DFT results

1. orthorhombic Rb2PdF3Cl [Amm2], (110) surface, 8.9 Å thick film: PET-MAD-S 1.6 (machine-learned potential) surface energy γ 0.3 J/m²
2. tetragonal MgTi2Nb [P4/mmm], (110) surface, 11.7 Å thick film: optB88-vdW (remark: doubtful: it includes the strain energy of another functional's geometry) surface energy γ 1.8 J/m²
3. monoclinic RbAgS3 [C2/c], (001) surface, 3.5 Å thick film: DFT-PBEsol surface energy γ 0.1 J/m²
4. tetragonal Ti2NbPd [P4/mmm], (110) surface, 6.7 Å thick film: r²SCAN+SOC (remark: doubtful: it includes the strain energy of another functional's geometry) surface energy γ 2.1 J/m²
5. CsH [P63/mmc], (10-10) surface, 11.2 Å film: DFT (LDA) surface energy γ 0.2 J/m²
6. tetragonal LaZr2Ga2 [I4/mmm], (100) surface, 6.4 Å thick film: AM05 (remark: doubtful: it includes the strain energy of another functional's geometry) surface energy γ 1.6 J/m²
7. monoclinic SrSn2Te3 [C2/m], (010) surface, 13.7 Å thick film: PET-OMAD-S (machine-learned potential) surface energy γ 0.4 J/m²
8. cubic TaNbWRu [F-43m], (110) surface, 9.0 Å thick film: WC (remark: doubtful: it includes the strain energy of another functional's geometry) surface energy γ 3.1 J/m²
9. Ti2WRh [P4/mmm], (110) surface, 8.7 Å film: DFT-PBEsol surface energy γ 2.7 J/m²
10. CsCNSe [Pnma], (010) surface, 12.7 Å film: DFT-r2SCAN surface energy γ 0.1 J/m²
11. hexagonal YH3O3 [P63/m], (10-10) surface, 10.8 Å thick film: DFT-r2SCAN surface energy γ 0.4 J/m²
12. Mg3Y3CuSi2 [P-62m], (10-10) surface, 18.5 Å film: DFT-r2SCAN surface energy γ 1.3 J/m²
13. TiNiSi-type MnCoGe, (001) surface, 7.0 Å thick film: DFT-PBEsol surface energy γ 2.3 J/m²
14. Fe2Co2Al7 [C2/m], (100) surface, 8.9 Å film: EAM (force field) surface energy γ 1.5 J/m²
15. tetragonal Mg4ScZn5 [P4/mmm], (110) surface, 4.6 Å thick film: DFT-HSE06 (remark: doubtful: it includes the strain energy of another functional's geometry) surface energy γ 0.8 J/m²
16. tetragonal Ta4Ir [I4/m], (100) surface, 10.7 Å thick film: optB86b-vdW (remark: doubtful: it includes the strain energy of another functional's geometry) surface energy γ 3.0 J/m²
17. rhombohedral MgHgZn2S4 [R3m], (11-20) surface, 9.8 Å thick film: rMS-RPBEl (remark: doubtful: it includes the strain energy of another functional's geometry) surface energy γ 0.2 J/m²
18. trigonal AgZnGa [P3m1], (11-20) surface, 4.4 Å thick film: r²SCAN+D3(BJ)-ATM surface energy γ 1.0 J/m²
19. ScCo [Pm-3m], (110) surface, 10.9 Å film: DFT (LDA) (remark: doubtful: it includes the strain energy of another functional's geometry) surface energy γ 2.1 J/m²
20. rhombohedral Mg4PtSi2 [R-3m], (11-20) surface, 6.6 Å thick film: DFT-PBEsol surface energy γ 1.0 J/m²
21. rhombohedral V4Mo3 [R-3m], (0001) surface, 12.4 Å thick film: DFT-r2SCAN surface energy γ 3.2 J/m²
22. orthorhombic SrNi2Si [Pmmn], (100) surface, 4.0 Å thick film: DFT (LDA) (remark: doubtful: it includes the strain energy of another functional's geometry) surface energy γ 1.5 J/m²
23. TaMnPt2 [I4/mmm], (100) surface, 7.7 Å film: BEEF-vdW (remark: doubtful: it includes the strain energy of another functional's geometry) surface energy γ 2.3 J/m²
24. orthorhombic Ca4AuSnN2 [Amm2], (110) surface, 7.1 Å thick film: DFT-HSE06 (remark: doubtful: it includes the strain energy of another functional's geometry) surface energy γ 1.0 J/m²